DFT results

In<sub>5</sub>CaO<sub>8</sub> in #216 was studied in HSEsol (remark: doubtful: the k-mesh, or the interpolation on it, may be too coarse), where its density of states within about 0.4 eV of the Fermi energy equals 0.093 states/eV per atom.

Within SOGGA, InAgGeO<sub>4</sub> in #82 is found to have an electron band mass of 0.26 m₀.

The (001) surface of Al<sub>3</sub>Ag<sub>7</sub> in #2 (14.0 Å film) was studied in optB88-vdW, where its WF equals 4.15 eV.

TiMo7N8 in P-6m2 was studied in r2SCAN+SOC, where its density of states within about 0.4 eV of the Fermi energy equals 0.394 states/eV per atom.